First-principles data

Q: What does r2SCAN give for the (100) surface of RbRa4B3N6 (space group Im-3m) (remark: may be polar)?
A: The surface energy σ is 1.16 J/m².